ordered GaSe₀.₅S₀.₅ (space group P2/m), two-dimensional structure, N = 2 layers
functional: rVV10
ionization energy: 5.7 eV

tin tantalum niobium oxide (SnTaNbO₆) (space group Cm), (010)-oriented surface, t_film = 3.8 Å
functional: r2SCAN
ionization energy: 6.7 eV

ordered Cd₀.₆Zn₀.₄S₀.₂Se₀.₈(11-20) surface (space group R3m), t_film = 4.1 Å
functional: HSE06
ionization energy: 6.4 eV

Pt₃Se₄Te₂, Bi dopant on a Pt site (next to 3 Se and 3 Te) in a sheet, on 1 of 9 sublattice sites
functional: r2SCAN
remark: doubtful
ionization energy: 5.0 eV

LaHCl₂ (space group R3m), two-dimensional structure, N = 2 layers
functional: rev-vdW-DF2
ionization energy: 7.7 eV

magnesium lanthanum oxide (MgLa₂O₄) (space group Cmce), (110)-oriented surface, t_film = 10.0 Å
functional: LAK
ionization energy: 4.9 eV

Hf3Ti2S10 (space group C2/m), sheet, 2 layers
functional: HSE06+D3(BJ)
ionization energy: 6.7 eV

Hf2ZrSe4Te2 (space group Cm), sheet, 2 layers
functional: r2SCAN+D3(BJ)
ionization energy: 5.1 eV

ordered CdS₀.₆Se₀.₄(100) surface (space group Immm), t_film = 7.7 Å
functional: r2SCAN+SOC
ionization energy: 5.3 eV

chalcopyrite AgInSe₂(110) surface, t_film = 4.3 Å
functional: HSE06
ionization energy: 6.5 eV

MgSeO4 (space group I-4), (100) surface, 10.8 Å film
functional: vdW-DF3-opt1
ionization energy: 8.6 eV

ordered AlP₀.₅Sb₀.₅(11-20) surface (space group R3m), t_film = 8.2 Å
functional: LDA
ionization energy: 5.3 eV

bismuth telluride (BiTe₂) (space group C2/m), two-dimensional structure, 1-layer
functional: HSE06+D3(BJ)
ionization energy: 5.3 eV

orthorhombic BeSiN2 (space group Pna21), (100) surface, 5.0 Å film
functional: r2SCAN
ionization energy: 5.9 eV

zirconium tantalum oxide (ZrTaO₄) (space group P2₁/c), (001)-oriented surface, t_film = 10.5 Å
functional: r2SCAN-L
ionization energy: 4.0 eV

cesium ruthenium chloride (Cs₂RuCl₆) (space group Fm-3m), (110)-oriented surface, t_film = 3.6 Å
functional: r2SCAN
ionization energy: 5.8 eV

indium niobium oxide (InNbO₃), two-dimensional structure
functional: HISS
ionization energy: 6.4 eV

GaAlSSe₂(010) surface (space group Cc), t_film = 17.2 Å
functional: HSE06
ionization energy: 6.6 eV

aluminum selenide (Al₂Se₅) (space group C2/m), two-dimensional structure, N = 4 layers
functional: HSE06+D3
ionization energy: 5.9 eV

ordered PbS₀.₂Se₀.₈(001) surface (space group I4/m), t_film = 12.1 Å
functional: r2SCAN
ionization energy: 4.6 eV

lithium platinum hydride (Li₂PtH₆) (space group Fm-3m), (111)-oriented surface, t_film = 3.8 Å
functional: r2SCAN
ionization energy: 6.5 eV

indium tin iodide (InSnI₃) (space group R-3), (11-20)-oriented surface, t_film = 8.0 Å
functional: r2SCAN
ionization energy: 5.5 eV

In2GaP2Sb (space group I-4m2), (100) surface, 8.4 Å film
functional: HISS
ionization energy: 5.1 eV

AgCrP2S6 (space group P2/c), sheet, 2 layers
functional: rVV10
remark: not the ground state
ionization energy: 6.1 eV